Calculated properties

(211) Al3 As4 Mn1 surface (space group P-43m)
functional: r2SCAN meta-GGA
specific surface energy: 0.8 J m⁻²

MgCrO4 (magnesium chromate) (space group C2/m), (010) slab, treated as non-magnetic
functional: r2SCAN+rVV10
specific surface energy: 0.7 J m⁻²

(110) β-zinc pyrovanadate surface
functional: r2SCAN meta-GGA
specific surface energy: 0.5 J m⁻²

(0001) As1 Cu6 surface (space group P63/m)
functional: r2SCAN meta-GGA
specific surface energy: 1.1 J m⁻²

(101) Sn1 Sr1 Te2 surface (space group Pmn21)
functional: r2SCAN meta-GGA
specific surface energy: 0.3 J m⁻²

(0001) Al1 Ge1 La1 Te1 surface (space group P-3m1)
functional: r2SCAN+rVV10
specific surface energy: 0.1 J m⁻²

(310) Ca3 Cd1 S4 surface (space group Pm-3m)
functional: r2SCAN+rVV10
specific surface energy: 0.8 J m⁻²

PbS (lead sulfide) (space group Pnma), (100) slab
functional: r2SCAN+rVV10
specific surface energy: 0.3 J m⁻²

(10-1) Al1 Ga1 Se3 surface (space group Cc)
functional: r2SCAN+rVV10
specific surface energy: 0.6 J m⁻²

Be12GeSi8B3C9N3 (space group P63cm), (0001) surface
functional: r2SCAN meta-GGA
specific surface energy: 1.4 J m⁻²

(-111) As24 Be1 Mg15 P8 Si15 Sn1 surface (space group P1)
functional: r2SCAN meta-GGA
remark: may be polar
specific surface energy: 0.9 J m⁻²

(101) Ba3 O5 Ti1 surface (space group P4/ncc)
functional: r2SCAN+U
specific surface energy: 0.7 J m⁻²

(01-12) Ba6 Lu2 O18 Ta3 Tl1 surface (space group P-3)
functional: r2SCAN meta-GGA
specific surface energy: 1.1 J m⁻²

(100) Ba1 Fe8 O24 Sr11 surface (space group Cm)
functional: r2SCAN+U
specific surface energy: 0.7 J m⁻²

(110) In1 O6 Te1 Tl1 surface (space group P-421m)
functional: r2SCAN+rVV10
specific surface energy: 1.2 J m⁻²

(001) Al1 Cd1 K1 P2 surface (space group P2/m)
functional: r2SCAN meta-GGA
specific surface energy: 0.5 J m⁻²

(310) Be2 Ni6 Zr3 surface (space group Im-3m), treated as non-magnetic
functional: r2SCAN meta-GGA
specific surface energy: 2.3 J m⁻²

Ba3InAs3 (space group Pnma), (100) surface
functional: r2SCAN meta-GGA
specific surface energy: 0.3 J m⁻²

Au2CuAl (space group Fm-3m), (331) surface
functional: DFT (PBEsol)
specific surface energy: 1.3 J m⁻²

Zr19C16As4 (space group C2/m), (001) surface
functional: r2SCAN meta-GGA
specific surface energy: 1.9 J m⁻²

La2FeO4 (space group I4/mmm), (102) surface
functional: r2SCAN meta-GGA
specific surface energy: 0.9 J m⁻²

LiSn4Se4S4 (space group F-43m), (111) surface
functional: r2SCAN meta-GGA
specific surface energy: 0.2 J m⁻²

(001) In1 S2 Y1 surface (space group C2)
functional: r2SCAN+rVV10
specific surface energy: 0.2 J m⁻²

(10-10) Ga3 Pa1 surface (space group P63/mmc)
functional: r2SCAN meta-GGA
specific surface energy: 1.3 J m⁻²